DFT results

formula, symmetry, functional, result
cubic Ca2FeH6 (calcium iron hydride), No. 225, r²SCAN, zz component of the Ca electric-field-gradient tensor in its principal axis system 0.00 ×10²¹ V/m²; zz component of the Fe electric-field-gradient tensor in its principal axis system 0.00 ×10²¹ V/m²; zz component of the H electric-field-gradient tensor in its principal axis system 0.81 ×10²¹ V/m²; EFG asymmetry (H) 0.00; H quadrupolar coupling constant CQ (absolute value) 0.056 MHz; highest pure quadrupole resonance frequency of hydrogen 0.042 MHz
orthorhombic ordered YAlSn0.5Si0.5, No. 38, r²SCAN, Sn 5p electron count per atom (filled states) 2.9; mean energy of the filled tin 5p states measured from the Fermi level -2.87 eV; Si 3p electron count per atom (filled states) 3.0; mean energy of the filled silicon 3p states measured from the Fermi level -3.01 eV
tetragonal Hf-Zr-Nb-Au compound HfZrNbAu, No. 99, r²SCAN, density of states at the Fermi level with spin-orbit coupling 0.91 per eV per atom
BaMgSb2, P4/nmm, r²SCAN+rVV10, average QTAIM atomic volume of Ba 29.1 Å^3; average QTAIM atomic volume of Mg 7.2 Å^3; average QTAIM atomic volume of Sb 45.9 Å^3
orthorhombic Mg-In-Sn compound Mg6InSn2, No. 71, r²SCAN, In 5s electron count per atom (filled states) 1.6; mean energy of the filled indium 5s states measured from the Fermi level -5.62 eV; In 5p electron count per atom (filled states) 3.2; mean energy of the filled indium 5p states measured from the Fermi level -2.88 eV; Sn 5s electron count per atom (filled states) 1.8; mean energy of the filled tin 5s states measured from the Fermi level -7.38 eV
orthorhombic Sr-Mg-Zn compound Sr3Mg5Zn6, No. 71, r²SCAN, Sr 4d PDOS at EF (states/eV/Sr atom) 0.90; Zn 3d PDOS at EF (states/eV/Zn atom) 0.006
alpha-TaO(PO4), -, r²SCAN, CBM effective mass 1.90 mₑ
rhombohedral Sr-Ag-Ga compound SrAg3Ga3, No. 166, r²SCAN, zz component of the Sr electric-field-gradient tensor in its principal axis system -1.72 ×10²¹ V/m²; EFG asymmetry (Sr) 0.00; Sr quadrupolar coupling constant CQ (absolute value) 12.7 MHz; highest pure quadrupole resonance frequency of strontium 2.12 MHz; zz component of the Ag electric-field-gradient tensor in its principal axis system 5.03 ×10²¹ V/m²; EFG asymmetry (Ag) 0.60